Computed values

| Formula | Space group | Theory | Remark | Maximum zone-center phonon frequency (no LO-TO splitting) [cm^-1] |
|---|---|---|---|---|
| monoclinic Ca3Zn2Ge4 | C2/m, no. 12 | PET-OMAD-S (machine-learned potential) | without LO-TO splitting | 238 |